Task: estimate the r2SCAN result for Pd15AlSn4 intermetallic (P4/mmm).
Answer: interband ε2 (3 eV) 12 and interband ε2 (5 eV) 5.2

Q: What does r2SCAN give for TaVW6 intermetallic (P4/mmm)?
A: The interband ε2 (0.5 eV) is 32, the interband ε2 (0.75 eV) is 31, the interband ε2 (1 eV) is 31, the interband ε2 (1.25 eV) is 32, the interband ε2 (1.5 eV) is 30 and the interband ε2 (2 eV) is 23.